r²SCAN+rVV10 on rev-vdW-DF2 geometries predicts that an ordered monolayer of the carboxylic acid C8H8O2 (R-COOH → RCOO* + H*, R = benzyl, H* on a surface anion) on clean (111) facet of Cu2O (molecules packed at 4.84 per nm², 3 to a cell) (remark: this kind of calculation missed its lab check; such changes were mostly too negative; a non-stoichiometric surface may be more stable; not every molecule is bonded to the surface; protons moved, so the layer isn't quite the equation's product; includes a rearrangement of the surface) has a change in work function on coating (the step in the vacuum level, with no band bending) of -1.27 eV.

BEEF-vdW on rev-vdW-DF2 geometries predicts that an ordered monolayer of the phosphonic acid C18H39O3P (R-PO(OH)2 → RPO3* + H2, R = octadecyl) on clean Pt(111) (molecules packed at 3.75 per nm², 1 to a cell) (remark: this kind of calculation missed its lab check; such changes were mostly too negative) has a change in work function on coating of -1.21 eV.